Calculations on orthorhombic ZnZrN$_2$(320) surface (Pna2$_1$) with r²SCAN (remark: may be polar) yield a surface formation energy of 1.73 J/m^2.
With r2SCAN+U, we obtain for orthorhombic CuNi$_2$PtO$_5$ (Cmmm) (remark: the magnetic order is undecided) a net magnetic moment μ of 0.01 μB/atom.
With r²SCAN, we obtain for tetragonal Ba$_4$Mn$_2$Ti$_2$O$_{11}$(112) surface (P4$_2$/mmc) a surface formation energy of 1.15 J/m^2.
With PBEsol+DMFT at 600 K with a fixed double counting, we obtain for Ti2MnNiSi2 (Pmn21) (double counting: fixed, bands: pbesol, kelvin: 600) a smaller of the magnetic-ion shares of the valence and conduction band edge states in DMFT, taken as 0 when no gap exists or a wide band sets it of 0.00 %.
With r2SCAN+U, we obtain for hexagonal Fe$_6$In$_7$AlO$_{21}$ (P6$_3$/m) a bulk elastic modulus of 190 GPa.
With r²SCAN, we obtain for Ba2CuTaTe5 (Pm) (remark: the magnetic order is undecided) a maximum local magnetic moment of 0.30 μ_B, a volume magnetization μ$_{0M}$ of 0.00 T, a magnitude of the spin polarization at the Fermi level of 0.00 % and a magnetic energy difference ΔE = E$_{other}$ − E$_{FM}$ (lowest-energy other order) of -2 meV per magnetic atom.
Calculations on tetragonal Ca$_2$TiVN$_4$ (P4mm) with r²SCAN yield a maximum local magnetic moment of 0.64 μ_B, a volume magnetization μ$_{0M}$ of 0.00 T and a magnetic energy difference ΔE = E$_{other}$ − E$_{FM}$ (lowest-energy other order) of -47 meV per magnetic atom.
With r²SCAN, we obtain for tetragonal Th$_2$FeC$_2$ (I4/mmm) an average volume per atom of 18.0 Å³/atom.
With HSE06, we obtain for rhombohedral BaLaNbVO$_6$ (R$\bar{3}$) a net magnetic moment μ of 0.00 μB/atom.
Calculations on trigonal Co$_3$Ni$_3$C (P31m) with PBEsol yield a density of 8.78 g/cm3, an E$_{hull}$ (compound itself excluded from the hull) of 130 meV per atom and a density of states at the Fermi energy of 1.27 per eV per atom.
With r²SCAN, we obtain for NiIr3Sb12 (R-3) a ΔH$_f$ of -0.31 eV/atom.
Calculations on monoclinic BaGa$_2$TiO$_6$ (C2/m) with r²SCAN yield a density of 5.92 g/cm3, an E$_{hull}$ (compound itself excluded from the hull) of 32 meV per atom and an E$_{coh}$ of 5.66 eV/atom.
Calculations on monoclinic Ti$_2$GeO$_2$ (C2/m) with r²SCAN (remark: the magnetic order is undecided) yield a net magnetic moment μ of 0.00 μB/atom.
Calculations on tetragonal SrLa (I$\bar{4}$m2) with r²SCAN yield a density of 4.06 g/cm3, an E$_{coh}$ of 2.71 eV/atom and a density of states at the Fermi energy of 1.00 per eV per atom.
With r2SCAN+U, we obtain for monoclinic Cu$_2$WO$_5$ (C2/m) a ΔH$_f$ of -1.44 eV/atom.
Calculations on YBiCo2Se5 (Cm, #8) with r2SCAN+rVV10 yield an average volume per atom of 25.9 Å³/atom.
Calculations on rhombohedral HfVO$_3$ (R$\bar{3}$) with r2SCAN+U yield a ΔH$_f$ of -3.13 eV/atom.
Calculations on rhombohedral Ni$_3$Pd$_2$ (R$\bar{3}$m) with PBEsol yield a shear modulus G of 88 GPa and a tensile modulus of 232 GPa.
Calculations on SrNi2O4 (P-1) (double counting: following, kelvin: 600) with PBEsol+DMFT at 600 K, paramagnetic yield an E$_g$ (DMFT, paramagnetic) of 0.3 eV, a max. long-lived local moment m$_z$ (DMFT, PM phase) of 1.00 μ_B and a largest instantaneous local magnetic moment along one axis from DMFT of 1.36 μ_B.
Calculations on trigonal Y$_4$MnN$_5$ (P3m1) with r²SCAN yield a ΔH$_f$ of -1.66 eV/atom.
Calculations on hexagonal Mg$_{15}$Mo$_4$O$_{21}$ (P6$_3$/mcm) with r2SCAN+U yield a net magnetic moment μ of 0.00 μB/atom.
Calculations on GeSeS (Pmmn) with r2SCAN+rVV10 yield a theoretical direct gap E$_g$^dir of 0.74 eV.
Calculations on tetragonal CdSn$_2$As$_2$ (P4/mmm) with r2SCAN+rVV10 yield a net magnetic moment μ of 0.00 μB/atom.
Calculations on monoclinic LuZrO$_3$F (P2$_1$) with r²SCAN yield a mean linear thermal expansion coefficient at 300 K within the full quasi-harmonic approximation (r2SCAN) of 7.6 10⁻⁶/K and a proportion of the positive part of the thermal expansion coefficient α at 300 K cancelled by phonons with Grüneisen parameter γ < 0, from the r2SCAN functional of 0.00 %.
With r2SCAN+DMFT on the frontier bands at 600 K, paramagnetic, we obtain for CuF3 (R-3c) (bands: r2scan, kelvin: 600) a paramagnetic DMFT energy gap in a low-energy model of the frontier bands of 2.9 eV and a paramagnetic-state persistent on-site moment (one Cartesian component) from dynamical mean-field theory on the frontier bands of 2 μ_B.
With r²SCAN, we obtain for orthorhombic PdSc$_2$O$_4$ (Pbcn) a ΔH$_f$ of -2.77 eV/atom.
With r2SCAN+rVV10, we obtain for the (0001) surface of B6OS6 (P-3m1) an IP of 6.01 eV.
With r2SCAN+rVV10, we obtain for rhombohedral Zr$_3$NbSe$_8$ (R$\bar{3}$m) a maximum local magnetic moment of 0.44 μ_B, a volume magnetization μ$_{0M}$ of 0.00 T, a magnitude of the spin polarization at the Fermi level of 0.00 % and a magnetic energy difference ΔE = E$_{other}$ − E$_{FM}$ (lowest-energy other order) of -6 meV per magnetic atom.
With HSE06, we obtain for CdBr2 (Pa-3) a HSE06 bulk modulus of 44 GPa, a shear modulus calculated with the HSE06 hybrid functional of 12 GPa and a Young's modulus calculated with HSE06 of 33 GPa.
Calculations on tetragonal Ta$_5$Ga$_2$P (I4/mcm) with r²SCAN yield a density of 13.90 g/cm3, an E$_{hull}$ (compound itself excluded from the hull) of 87 meV per atom, an E$_{coh}$ of 6.55 eV/atom and a density of states at the Fermi energy of 0.45 per eV per atom.
Calculations on LaAg2InO4 (P-1) (no spin) with r²SCAN yield an average volume per atom of 15.6 Å³/atom.
With r²SCAN, we obtain for tetragonal Ta$_4$O$_5$ (P4$_2$/nmc) a ΔH$_f$ of -2.43 eV/atom.